Computed values

According to r2SCAN, the 12 non-hydroxyl O atoms (those within 4 Å of the defect) at interstitial H (charge -1; as a hydroxyl; nearest metals Ga at 2.5 Å, In at 2.6 Å, In at 2.7 Å, In at 3.0 Å and In at 3.2 Å) in amorphous In-Ga-Zn-O (In:Ga:Zn = 2:3:1) (remark: not checked against measurements; a learned potential made the glass; it may ionize in a larger cell; metals trap two of the electrons, and in HSE06 such forms are almost never as stable as charge +1; without the cell's charged background, about 0.2 eV higher per unit of positive charge) has a mean O 1s ΔBE (initial state, same atoms, defective minus defect-free) of -0.12 eV.
At the r2SCAN level, the 12 O atoms (those within 4 Å of the defect) at an O vacancy (charge 0; the missing O was bonded to 3 In and 1 Ga; nearest metals Ga at 1.6 Å, In at 2.1 Å, In at 2.6 Å, In at 2.6 Å and Ga at 3.6 Å) in amorphous In-Ga-O with In:Ga = 1:1 (remark: not checked against measurements; a learned potential made the glass) shows a mean O 1s ΔBE (initial state, same atoms, defective minus defect-free) of 0.02 eV.
At the r2SCAN level, the 16 O atoms (those within 4 Å of the defect) at an O vacancy holding one H (charge -1; as H on metal; the missing O was bonded to 1 In, 1 Ga and 1 Zn; nearest metals Ga at 1.6 Å, In at 1.9 Å, Zn at 1.9 Å, Ga at 3.2 Å and In at 3.5 Å) in amorphous InGaZnO4 (cooled at 3 K/ps) (remark: not checked against measurements; a learned potential made the glass; metals trap two of the electrons, and in HSE06 such forms are almost never as stable as charge +1; includes a lasting rearrangement of the glass; without the cell's charged background, about 0.2 eV higher per unit of positive charge) shows a mean O 1s ΔBE (initial state, same atoms, defective minus defect-free) of -0.09 eV.
According to r2SCAN, the 11 non-hydroxyl O atoms (those within 4 Å of the defect) at interstitial H (charge -1; as a hydroxyl; nearest metals In at 2.5 Å, In at 2.6 Å, In at 2.7 Å, Ga at 2.8 Å and Ga at 3.1 Å) in amorphous In-Ga oxide (In:Ga = 2:1) (remark: not checked against measurements; a learned potential made the glass; metals trap two of the electrons, and in HSE06 such forms are almost never as stable as charge +1; includes a lasting rearrangement of the glass; without the cell's charged background, about 0.2 eV higher per unit of positive charge) has a mean O 1s ΔBE (initial state, same atoms, defective minus defect-free) of 0.15 eV.
At the r2SCAN level, the 13 O atoms (those within 4 Å of the defect) at an O vacancy (charge 0; the missing O was bonded to 4 In; nearest metals In at 2.0 Å, In at 2.1 Å, In at 2.5 Å, In at 2.7 Å and Ga at 3.4 Å) in amorphous In-Ga-Zn-O (In:Ga:Zn = 4:1:1) (remark: not checked against measurements; a learned potential made the glass) shows a mean O 1s ΔBE (initial state, same atoms, defective minus defect-free) of 0.10 eV.
At the r2SCAN level, the 14 non-hydroxyl O atoms (those within 4 Å of the defect) at two interstitial H from a split H2 (charge 0; as one H on metal and a hydroxyl; the metals nearest to either H are Zn at 1.8 Å, In at 2.0 Å, Zn at 2.5 Å, In at 2.6 Å and In at 2.6 Å) in amorphous In-Zn-O with In:Zn = 2:1 (remark: not checked against measurements; a learned potential made the glass) shows a mean O 1s ΔBE (initial state, same atoms, defective minus defect-free) of 0.03 eV.
At the r2SCAN level, the 11 O atoms (those within 4 Å of the defect) at interstitial H (charge -1; as H on metal; nearest metals Zn at 1.6 Å, Zn at 1.9 Å, In at 2.2 Å, Zn at 3.0 Å and Zn at 3.1 Å) in amorphous In-Zn-O with In:Zn = 1:3 (remark: not checked against measurements; a learned potential made the glass; usually not the lowest form at this charge; without the cell's charged background, about 0.2 eV higher per unit of positive charge) shows a mean O 1s ΔBE (initial state, same atoms, defective minus defect-free) of -0.12 eV.
At the r2SCAN level, the 11 O atoms (those within 4 Å of the defect) at an O vacancy (charge 0; the missing O was bonded to 2 In and 2 Zn; nearest metals Zn at 1.4 Å, In at 1.8 Å, Zn at 1.9 Å, In at 2.5 Å and In at 3.5 Å) in amorphous In-Ga-Zn-O (In:Ga:Zn = 2:1:3) (remark: not checked against measurements; a learned potential made the glass) shows a mean O 1s ΔBE (initial state, same atoms, defective minus defect-free) of -0.08 eV.
According to r2SCAN, the 11 O atoms (those within 4 Å of the defect) at interstitial H (charge -1; as H on metal; nearest metals In at 1.8 Å, In at 1.9 Å, In at 2.9 Å, In at 3.2 Å and In at 3.3 Å) in amorphous In-Ga-O with In:Ga = 3:1 (remark: not checked against measurements; a learned potential made the glass; usually not the lowest form at this charge; without the cell's charged background, about 0.2 eV higher per unit of positive charge) has a mean O 1s ΔBE (initial state, same atoms, defective minus defect-free) of -0.10 eV.
According to r2SCAN, the 13 O atoms (those within 4 Å of the defect) at an O vacancy (charge 0; the missing O was bonded to 2 In and 1 Ga; nearest metals In at 1.5 Å, In at 2.0 Å, Ga at 2.1 Å, Ga at 3.2 Å and Zn at 3.4 Å) in amorphous In-Ga-Zn-O (In:Ga:Zn = 2:1:2) (remark: not checked against measurements; a learned potential made the glass) has a mean O 1s ΔBE (initial state, same atoms, defective minus defect-free) of -0.03 eV.
At the r2SCAN level, the 13 O atoms (those within 4 Å of the defect) at an O vacancy holding one H (charge -1; as H on metal; the missing O was bonded to 1 In and 2 Ga; nearest metals Ga at 1.8 Å, Ga at 2.0 Å, In at 2.5 Å, Zn at 3.3 Å and Ga at 3.4 Å) in amorphous In-Ga-Zn-O (In:Ga:Zn = 1:4:1) (remark: not checked against measurements; a learned potential made the glass; it may ionize in a larger cell; metals trap two of the electrons, and in HSE06 such forms are almost never as stable as charge +1; without the cell's charged background, about 0.2 eV higher per unit of positive charge) shows a mean O 1s ΔBE (initial state, same atoms, defective minus defect-free) of 0.00 eV.